Computed values

rutile germanium dioxide (space group P42/mnm), arsenic in an interstitial position (As_i) by r2SCAN with HSE06 band edges (remark: a lower state may be missing; the guest may have taken a host atom's site; an unsure finite-size correction; the host's gap may be too narrow) → charge-state transition level (5+/3+) referenced to the VBM 1.72 eV, charge-state transition level (5+/3+) under the CBM 2.03 eV
monoclinic HZO (space group Pc), platinum substituting for hafnium (PtHf), ordered alloy, lowest-energy configuration for each charge state by DD-r2SCAN (remark: not checked against measurements) → acceptor ionization energy (0/−) 3.12 eV, pressure coefficient of ε(0/-1) − E_V 0 meV/GPa, ∂(E_CBM − ε(0/-1))/∂P 13 meV/GPa
monoclinic IGZO (space group P2/m), complex of aluminum substituting for zinc and nitrogen substituting for oxygen (AlZn–NO), ordered cation sublattice, most stable configuration taken separately for each charge state by DD-r2SCAN (remark: its two charges lie on unlike sites or axes; not checked against measurements) → charge-state transition level (+/0) referenced to the VBM 2.03 eV, pressure coefficient of ε(+1/0) − E_V -22 meV/GPa, ∂(E_CBM − ε(+1/0))/∂P 45 meV/GPa
P_Sn in free-standing monolayer 1T-SnS2 by hybrid DFT (HSE06) (remark: such values missed their lab check) → charge-state transition level (+/0) referenced to the VBM 1.51 eV, donor ionization energy (+/0) 1.01 eV, charge-state transition energy E(+1/0) on the absolute vacuum scale -5.93 eV, acceptor ionization energy (0/−) 1.85 eV, charge-state transition level (0/−) under the CBM 0.67 eV, charge-state transition energy E(0/-1) on the absolute vacuum scale -5.59 eV
ferroelectric orthorhombic zirconia, cobalt in an interstitial position (Co_i) by G₀W₀@r2SCAN + r2SCAN relaxation energies (remark: a lower state may be missing; less sure for a partly filled d or f shell; the host's gap may be too narrow; not converged with the cell's size; not checked against measurements) → charge-state transition level (3+/2+) referenced to the VBM 1.94 eV, acceptor ionization energy (0/−) 4.65 eV
wurtzite GaN (space group P63mc), S on N's site by r2SCAN with HSE06 band edges + a hydrogenic model with r2SCAN's band mass (remark: the host's gap may be too narrow; this method missed its lab check) → charge-state transition level (+/0) referenced to the VBM 3.19 eV, donor ionization energy (+/0) 0.03 eV; vs experiment: GaN (P63mc): defect level below the conduction band = 48 meV (for S, donor, ion-implanted)
Ge_Se point defect in unsupported puckered 2D GeSe by r2SCAN+rVV10 (remark: the same atoms are lower as another defect; such values missed their lab check) → charge-state transition level (+/0) referenced to the VBM -0.17 eV, donor ionization energy (+/0) 1.78 eV, charge-state transition energy E(+1/0) on the absolute vacuum scale -5.16 eV, acceptor ionization energy (0/−) 1.04 eV, charge-state transition level (0/−) under the CBM 0.56 eV, charge-state transition energy E(0/-1) on the absolute vacuum scale -3.94 eV
aluminum adatom on free-standing single-layer phosphorene by dielectric-dependent range-separated hybrid r2SCAN (remark: such values missed their lab check) → charge-state transition level (+/0) referenced to the VBM 1.14 eV, donor ionization energy (+/0) 1.01 eV, charge-state transition energy E(+1/0) on the absolute vacuum scale -4.62 eV, acceptor ionization energy (0/−) 1.73 eV, charge-state transition level (0/−) under the CBM 0.42 eV, charge-state transition energy E(0/-1) on the absolute vacuum scale -4.03 eV
paratellurite (tellurium dioxide), gallium substituting for tellurium (GaTe) by hybrid DFT (HSE06) (remark: a lower state may be missing; the carriers may be the host's own; a charge may not be stable; the host's gap may be too narrow) → charge-state transition level (−/3−) referenced to the VBM 3.68 eV, charge-state transition level (−/3−) under the CBM 0.52 eV
monoclinic InAl7N8 (space group Cm), tin substituting for indium (SnIn), chemically ordered alloy by DD-RSH-CAM (remark: a lower state may be missing; this method missed its lab check) → charge-state transition level (+/−) referenced to the VBM 4.98 eV, charge-state transition level (+/−) under the CBM 0.24 eV
silicon-I, complex of a substitutional aluminum atom and a substitutional gold atom (AlSi–AuSi), total spin moment of 2 μB in the 0 charge state and 1 μB in the -1 charge state by DFT (r2SCAN) (remark: the spin is unsure; this method missed its lab check) → acceptor ionization energy (0/−) 0.42 eV, charge-state transition level (0/−) under the CBM 0.36 eV
one Li atom inserted into an a-C:H network containing 36% hydrogen, lowest-energy site per supercell, averaged over supercells by HSE06 on r2SCAN geometries (remark: not checked against measurements; the glass is a bond-switching model; charge or spin leaves the guest in some cells) → charge-state transition level (+/0) referenced to the VBM 1.61 eV
adatom of S on free-standing puckered monolayer SnS by r2SCAN+rVV10 (remark: an unsure charge correction; such values missed their lab check) → charge-state transition level (2+/0) referenced to the VBM -0.19 eV, charge-state transition level (2+/0) under the CBM 2.06 eV, charge-state transition energy E(+2/0) on the absolute vacuum scale -5.14 eV
cubic Y2O3 (space group Ia-3), Ge on Y's site, on the 8a site with 6 O neighbours at a mean 2.28 Å by hybrid DFT (HSE06) (remark: the host's gap may be too narrow; this method missed its lab check) → charge-state transition level (+/−) referenced to the VBM 3.57 eV, charge-state transition level (+/−) under the CBM 2.09 eV
cubic strontium titanate (space group Pm-3m), zirconium substituting for strontium (ZrSr) by r2SCAN with HSE06 band edges + a hydrogenic model with r2SCAN's band mass (remark: less sure for a partly filled d or f shell; the host's gap is unsure) → charge-state transition level (2+/+) referenced to the VBM 3.33 eV, charge-state transition level (2+/+) under the CBM 0.00 eV, charge-state transition level (+/0) referenced to the VBM 3.33 eV, donor ionization energy (+/0) 0.00 eV
diamond-cubic Ge (space group Fd-3m), Se on Ge's site by G₀W₀@r2SCAN + r2SCAN relaxation energies (remark: an unsure finite-size correction; spin-orbit coupling matters here, and is left out; not converged with the cell's size; not checked against measurements) → charge-state transition level (+/0) referenced to the VBM 0.66 eV; vs experiment: Ge (Fd-3m): defect level below the conduction band = 0.28 eV (for Se, 300 K, donor)
normal spinel magnesium aluminate, chromium substituting for aluminum (CrAl) by r2SCAN with HSE06 band edges (remark: less sure for a partly filled d or f shell; the host's gap may be too narrow; this method missed its lab check) → charge-state transition level (+/0) referenced to the VBM 1.87 eV, donor ionization energy (+/0) 5.31 eV, acceptor ionization energy (0/−) 6.42 eV, charge-state transition level (0/−) under the CBM 0.77 eV
2H-tungsten diselenide, platinum substituting for tungsten (PtW) by DD-RSH-CAM (remark: spin-orbit coupling matters here, and is left out; less sure for a partly filled d or f shell; a charge may not be stable) → charge-state transition level (−/2−) referenced to the VBM 1.40 eV, charge-state transition level (−/2−) under the CBM 0.11 eV
N adatom on free-standing monolayer h-BN by rev-vdW-DF2 (remark: such values missed their lab check) → charge-state transition level (+/0) referenced to the VBM -0.46 eV, charge-state transition energy E(+1/0) on the absolute vacuum scale -6.43 eV, acceptor ionization energy (0/−) 1.60 eV, charge-state transition energy E(0/-1) on the absolute vacuum scale -4.37 eV
rutile tin dioxide (space group P42/mnm), cobalt substituting for tin (CoSn) by DD-RSH-CAM (remark: less sure for a partly filled d or f shell; the host's gap may be too wide; this method missed its lab check) → charge-state transition level (+/0) referenced to the VBM 1.55 eV, donor ionization energy (+/0) 2.59 eV, acceptor ionization energy (0/−) 2.02 eV, charge-state transition level (0/−) under the CBM 2.13 eV, charge-state transition level (−/2−) referenced to the VBM 3.70 eV, charge-state transition level (−/2−) under the CBM 0.44 eV
rhombohedral BaTiO3 (space group R3m), Al on Ti's site by hybrid DFT (HSE06) (remark: the host's gap is unsure; not checked against measurements) → charge-state transition level (+/−) referenced to the VBM 0.98 eV, charge-state transition level (+/−) under the CBM 3.31 eV
B-tantalum pentoxide, hydrogen in an interstitial position (H_i) by hybrid DFT (HSE06) (remark: a lower state may be missing; a charge may not be stable; the host's gap is unsure; not checked against measurements) → charge-state transition level (+/0) referenced to the VBM 4.45 eV, donor ionization energy (+/0) 0.31 eV, acceptor ionization energy (0/−) 4.45 eV, charge-state transition level (0/−) under the CBM 0.31 eV
sinoite (disilicon dinitride oxide), iron substituting for silicon (FeSi) by r2SCAN with HSE06 band edges (remark: less sure for a partly filled d or f shell; the host's gap may be too narrow; this method missed its lab check) → charge-state transition level (+/0) referenced to the VBM 0.84 eV, donor ionization energy (+/0) 5.78 eV, acceptor ionization energy (0/−) 1.74 eV, charge-state transition level (0/−) under the CBM 4.88 eV
beta-silicon nitride (space group P63/m), silver substituting for silicon (AgSi), total spin moment of 3 μB in the 0 charge state and 2 μB in the -1 charge state by hybrid DFT (HSE06) → acceptor ionization energy (0/−) 0.94 eV, charge-state transition level (0/−) under the CBM 4.83 eV